Simulation summary

- amorphous B0.64Si0.36OxNy (N/(N+O) = 0.47): DFT-r2SCAN (remark: a learned potential made the glass) static dielectric constant ε0 4.53
- amorphous HfO2–MgO–La2O3 (66 mol% HfO2, 30.9 mol% MgO, 3.1 mol% La2O3): DFT-r2SCAN (remark: a learned potential made the glass) static dielectric constant ε0 18.3
- amorphous TiO2–GeO2–Nb2O5–Ta2O5 (39.3 mol% TiO2, 38 mol% GeO2, 16 mol% Nb2O5, 6.7 mol% Ta2O5): DFT-r2SCAN (remark: a learned potential made the glass) static dielectric constant ε0 16.5
- amorphous Al2O3–HfO2–SiO2 (22 mol% Al2O3, 43.9 mol% HfO2, 34.1 mol% SiO2): DFT-r2SCAN (remark: a learned potential made the glass) static dielectric constant ε0 9.81